DFT results

Q: What does r2SCAN give for Ti₄GeSi₃ (P2₁/m, monoclinic)?
A: The percent change of axes for 1 percent of volume (a) is 0.30, the percent change of axes for 1 percent of volume (b) is 0.29 and the percent change of axes for 1 percent of volume (c) is 0.41.

Task: estimate the r2SCAN result for scheelite HfGeO₄.
Answer: percent change of axes for 1 percent of volume (a) 0.27 and percent change of axes for 1 percent of volume (c) 0.47

Q: What does r²SCAN+U give for Ni₃O₄ (Cmmm, orthorhombic)?
A: The percent change of axes for 1 percent of volume (a) is 0.44, the percent change of axes for 1 percent of volume (b) is 0.32 and the percent change of axes for 1 percent of volume (c) is 0.23.

Q: What does r2SCAN give for TiNiSi-type CoMnSi?
A: The percent change of axes for 1 percent of volume (a) is 0.51, the percent change of axes for 1 percent of volume (b) is 0.36 and the percent change of axes for 1 percent of volume (c) is 0.13.

Task: estimate the r²SCAN+rVV10 result for Cd₂GeSiAs₄ (I4̄, tetragonal).
Answer: percent change of axes for 1 percent of volume (a) 0.30 and percent change of axes for 1 percent of volume (c) 0.39

Task: estimate the r2SCAN result for PtMo (Pmma, orthorhombic).
Answer: percent change of axes for 1 percent of volume (a) 0.31, percent change of axes for 1 percent of volume (b) 0.33 and percent change of axes for 1 percent of volume (c) 0.36

Task: estimate the r²SCAN+rVV10 result for ScSb3Te6 (R-3m).
Answer: percent change of axes for 1 percent of volume (a) 0.17 and percent change of axes for 1 percent of volume (c) 0.66

Q: What does r²SCAN+rVV10 give for wurtzite InSb?
A: The percent change of axes for 1 percent of volume (a) is 0.34 and the percent change of axes for 1 percent of volume (c) is 0.32.

Q: What does r2SCAN give for ScY₇O₁₂ (C2/c, monoclinic)?
A: The percent change of axes for 1 percent of volume (a) is 0.33, the percent change of axes for 1 percent of volume (b) is 0.33 and the percent change of axes for 1 percent of volume (c) is 0.34.

Task: estimate the r2SCAN result for MnLa₄OSe₆ (P6₃mc, hexagonal).
Answer: percent change of axes for 1 percent of volume (a) 0.33 and percent change of axes for 1 percent of volume (c) 0.33

Q: What does r2SCAN give for Ni3Te2 (P21/m)?
A: The percent change of axes for 1 percent of volume (a) is 0.34, the percent change of axes for 1 percent of volume (b) is 0.31 and the percent change of axes for 1 percent of volume (c) is 0.35.

Q: What does r2SCAN give for Ga₂Ni₃Y (P6/mmm, hexagonal)?
A: The percent change of axes for 1 percent of volume (a) is 0.38 and the percent change of axes for 1 percent of volume (c) is 0.24.

Q: What does r2SCAN give for W2CoB2 (Immm)?
A: The percent change of axes for 1 percent of volume (a) is 0.32, the percent change of axes for 1 percent of volume (b) is 0.34 and the percent change of axes for 1 percent of volume (c) is 0.34.

Q: What does r2SCAN give for Al₂S₃ (I4₁/amd, tetragonal)?
A: The percent change of axes for 1 percent of volume (a) is 0.34 and the percent change of axes for 1 percent of volume (c) is 0.33.

Q: What does r2SCAN give for YNi2B2C (I4/mmm)?
A: The percent change of axes for 1 percent of volume (a) is 0.31 and the percent change of axes for 1 percent of volume (c) is 0.37.

Q: What does r2SCAN give for NiFeZr₂Sb₂ (R3m, rhombohedral)?
A: The percent change of axes for 1 percent of volume (a) is 0.33 and the percent change of axes for 1 percent of volume (c) is 0.33.

Q: What does r²SCAN+rVV10 give for Ba₃GeO (Imma, orthorhombic)?
A: The percent change of axes for 1 percent of volume (a) is 0.34, the percent change of axes for 1 percent of volume (b) is 0.40 and the percent change of axes for 1 percent of volume (c) is 0.26.

Q: What does r2SCAN give for PdP₂ (C2/c, monoclinic)?
A: The percent change of axes for 1 percent of volume (a) is 0.60, the percent change of axes for 1 percent of volume (b) is 0.14 and the percent change of axes for 1 percent of volume (c) is 0.17.

Task: estimate the r2SCAN result for MgCd2O3 (Cc).
Answer: percent change of axes for 1 percent of volume (a) 0.38, percent change of axes for 1 percent of volume (b) 0.25 and percent change of axes for 1 percent of volume (c) 0.42

Q: What does r2SCAN give for Cu₂SrO₂ (I4₁/amd, tetragonal)?
A: The percent change of axes for 1 percent of volume (a) is 0.50 and the percent change of axes for 1 percent of volume (c) is 0.00.

Task: estimate the r2SCAN result for GeNb₃S₆ (P6₃/mcm, hexagonal).
Answer: percent change of axes for 1 percent of volume (a) 0.23 and percent change of axes for 1 percent of volume (c) 0.53

Task: estimate the r2SCAN result for Ag2ZnGeSe4 (I-4).
Answer: percent change of axes for 1 percent of volume (a) 0.27 and percent change of axes for 1 percent of volume (c) 0.45

Task: estimate the r2SCAN result for tysonite-type BiF₃.
Answer: percent change of axes for 1 percent of volume (a) 0.35 and percent change of axes for 1 percent of volume (c) 0.30

Q: What does r2SCAN give for Pd₄La₃Ge₄ (Immm, orthorhombic)?
A: The percent change of axes for 1 percent of volume (a) is 0.59, the percent change of axes for 1 percent of volume (b) is 0.26 and the percent change of axes for 1 percent of volume (c) is 0.14.

Task: estimate the r²SCAN+rVV10 result for AuCsO (I4/mmm, tetragonal).
Answer: percent change of axes for 1 percent of volume (a) 0.34 and percent change of axes for 1 percent of volume (c) 0.32

Q: What does r2SCAN give for InCo₂Y (Pmma, orthorhombic)?
A: The percent change of axes for 1 percent of volume (a) is 0.36, the percent change of axes for 1 percent of volume (b) is 0.23 and the percent change of axes for 1 percent of volume (c) is 0.41.

Task: estimate the r2SCAN result for Zr₅Sb₄ (P6₃/mcm, hexagonal).
Answer: percent change of axes for 1 percent of volume (a) 0.32 and percent change of axes for 1 percent of volume (c) 0.35

Task: estimate the r2SCAN result for Li₈GeO₆ (P6₃cm, hexagonal).
Answer: percent change of axes for 1 percent of volume (a) 0.33 and percent change of axes for 1 percent of volume (c) 0.34

Q: What does r²SCAN+rVV10 give for NdTeO₃Br (P4/nmm, tetragonal)?
A: The percent change of axes for 1 percent of volume (a) is 0.09 and the percent change of axes for 1 percent of volume (c) is 0.82.

Task: estimate the r2SCAN result for Gd3BiO7 (Cmcm).
Answer: percent change of axes for 1 percent of volume (a) 0.39, percent change of axes for 1 percent of volume (b) 0.32 and percent change of axes for 1 percent of volume (c) 0.29

Q: What does r2SCAN give for CaSeO₄ (Cmce, orthorhombic)?
A: The percent change of axes for 1 percent of volume (a) is 0.33, the percent change of axes for 1 percent of volume (b) is 0.40 and the percent change of axes for 1 percent of volume (c) is 0.27.

Q: What does r2SCAN give for Ruddlesden–Popper In₂La₂BaO₇?
A: The percent change of axes for 1 percent of volume (a) is 0.32 and the percent change of axes for 1 percent of volume (c) is 0.35.